Calculated properties

[ωB97X-D3(BJ)] gaseous RuS⁺, sextet, cation of: ruthenium monosulfide (remark: a ground state's spin is unsure): R_Ru–S = 2.100 angstrom
[LDA on r²SCAN geometries] gallium nitride [P63mc, #186], slip by 1/3[-12-10] on (10-10), between atomic planes 1.84 Å apart (remark: not checked against measurements): unstable stacking energy, atoms relaxed only perpendicular to the fault plane = 2503 mJ/m²
[r²SCAN on r²SCAN+rVV10 geometries] bare TiN(100) surface, N atom (bonded to 2 C and Si, and to Ti of the surface; one of 2 alike) of intact adsorbed SiH(NMe2)3, coverage 0.86 per nm²: ground-state Bader charge of N = -1.41 e, max–min spread in initial-state N 1s chemical shifts among like atoms = 0.30 eV
[r²SCAN] N_O in amorphous Ga-Zn oxide (Ga:Zn = 2:1), at an O site originally bonded to Ga at 1.85 Å, Ga at 1.92 Å, Zn at 2.20 Å, Zn at 2.24 Å, Fermi level at the conduction band minimum, against ½N2 and ½O2 (remark: a learned potential made the glass; not checked against measurements, and a related check on crystals missed; a single hole may be bound too weakly; one site in one model; may include the glass's own relaxation): ΔEf (charge 0) = 4.74 eV
[scalar-relativistic r²SCAN] free pair of neutral neon and cadmium atoms, lowest electronic state found: E(HOMO) at a distance of 1.1 Å = -2.88 eV, E(HOMO) at a distance of 1.2 Å = -3.37 eV, E(HOMO) at a distance of 1.3 Å = -3.80 eV, E(HOMO) at a distance of 1.4 Å = -4.13 eV, E(HOMO) at a distance of 1.5 Å = -4.39 eV, E(HOMO) at a distance of 1.6 Å = -4.60 eV
[LAK on r²SCAN geometries] amorphous In-Ga-Zn oxide (In:Ga:Zn = 10:1:1), Ga atom (with a share of the trapped electrons; neighbours O at 1.85 and 1.86 Å; nearest metal In at 2.90 Å; 2.86 Å from the defect) at an O vacancy holding one H (charge -1; as H on metal; the missing O was bonded to 3 In; nearest metals In at 2.1 Å, In at 2.2 Å, In at 2.4 Å, Ga at 2.9 Å and In at 3.5 Å) (remark: such values missed their lab check; a learned potential made the glass; it may ionize in a larger cell; metals trap two of the electrons, and in HSE06 such forms are almost never as stable as charge +1; includes a lasting rearrangement of the glass): C_Q (e²qQ/h) of ⁷¹Ga = 53.3 MHz, electric-field-gradient (EFG) asymmetry η = 0.05
[r²SCAN] Zr at a Ni site of the [1-10] Σ9 (221) symmetric tilt grain boundary in NiAl with the CsCl structure, substituting for Ni 2.7 Å from the boundary plane, one solute atom per 0.74 nm² (remark: not checked against measurements; a lower, rearranged form isn't counted): solute binding energy relative to a substitutional site in bulk NiAl, negative if bound = -0.59 eV
[DD-PBE0 on HSE06 geometries] alpha-quartz SiO2 [P3221], C on Si's site next to Mg on Si's site, charge -1, spin 1/2, about C1 symmetry, nucleus: Mg with 4 O at 1.87 to 2.00 Å, part of the defect, 3.67 Å from the atom with the most spin (remark: the isotropic part lacks core polarization): ²⁵Mg Fermi contact term a_iso = 0.05 MHz, anisotropic ²⁵Mg hyperfine coupling constant b (A∥ = a + 2b) = -0.10 MHz
[r²SCAN] monoclinic gallium oxide, nitrogen substitutional on oxygen adjacent to a germanium substitutional on gallium, charge 0, on the Ga site with 4 O at 1.84 to 1.87 Å and the O site with 4 Ga at 1.87 to 2.07 Å, atom: N with 1 Ge at 1.79 Å and 3 Ga at 1.98 to 2.03 Å, part of the defect: ground-state Bader charge of N = -1.59 e
[transition-state theory on r²SCAN+rVV10] bare W(110) surface, reaction HfCp(OMe)3 → Hf(C5H5)(OMe)2* + OMe* (HfCp(OMe)3 = (cyclopentadienyl)trimethoxohafnium) at a full inhibitor layer of acetic acid (bound by AcOH → C2H3O2* + ½ H2; 7.4 per nm²), less one molecule per cell,, 1.48 nm² cell, gas at 10 Pa (remark: not checked against measurements; from a constrained structure, not a true saddle; the inhibitors move aside, over an unknown barrier; with estimated vibrations): log10 of the attempt frequency for reaction from the adsorbed state in s⁻¹ at 250 °C = 8.2, log10 of the surface reaction rate constant relative to the adsorbed state, k in s⁻¹, T = 250 °C = -24.8
[ωB97X-D3(BJ)] the transition state of the gas-phase silylation Rh(CH2CHCH2)(CO)2 + Si2H6 → Rh(SiH3)(CO)2 + SiH3CH2CHCH2, singlet path, step 2 of 2: absolute value of the imaginary frequency = 186 1/cm, length of the extra rhodium-silicon bond connecting the two reaction partners = 2.47 angstrom, Rh–Si Mayer BO (additional inter-reactant bond) = 0.58, length of the extra carbon-silicon bond connecting the two reaction partners = 2.78 angstrom, C–Si Mayer BO (additional inter-reactant bond) = 0.13, q_Hirshfeld (first reactant fragment) = 0.16 e
[r²SCAN] carbon [Fd-3m, #227], interstitial hydrogen adjacent to substitutional nitrogen, in its lowest form at each charge: ε(+1/0) − Ev = 0.42 eV, linear pressure coefficient of ε(+1/0) − E_VBM = 1 meV/GPa, pressure derivative of the (+1/0) level depth below the conduction-band minimum = 5 meV/GPa
[HSE06 on r²SCAN+rVV10 geometries] a free-standing (001) film of 6 cation layers cut from polar orthorhombic (Pca21) ZrO2, polar axis c, with 1 × (O replaced by N on the positive face and H⁺ added on the negative face) per 27 Å² cell (remark: this method missed its lab check; sensitive to the arrangement of H; the k-mesh can miss a band edge): ionisation energy from the bulk band edge (polarisation's positive face) = 8.95 eV, ionisation potential from the bulk valence band maximum at the negatively polarised face = 7.46 eV
[rev-vdW-DF2] reaction HMe-amd* → Me-amd* + H* on Ni(111), HMe-amd: N,N'-dimethylacetamidine, Me-amd: N,N'-dimethylacetamidinate (remark: not checked against measurements): reaction energy relative to isolated adsorbed species, without coadsorbate interactions = -0.28 eV
[LDA] vacancy-compensated Be-doped wurtzite Al0.75Sc0.25N (Be on 12.5% of cation sites, vacancies on 4.17% of N sites), stress-free, one quasi-random Al30Sc12Be6N46 cell, single domain (remark: not checked against measurements): elastic constant C11 = 286 GPa, elastic constant C12 = 140 GPa, elastic constant C13 = 124 GPa, elastic constant C33 = 180 GPa, elastic constant C44 = 93 GPa
[harmonic transition-state theory on r²SCAN+rVV10//rev-vdW-DF2] SiH3SiH2* decomposition to SiH3* and SiH2* over the Si-terminated (210) facet of TiSi (lattice parameters ordered b < c < a) (remark: the same calculation in rev-vdW-DF2 missed its lab check on barriers): log10 k_fwd (s⁻¹) at 200 °C = 2.6, log10 k_fwd (s⁻¹) at 300 °C = 4.4, log10 k_fwd (s⁻¹) at 400 °C = 5.7, lg(k_rev/s⁻¹) at 300 °C, site-normalised, unit coverages = 6.9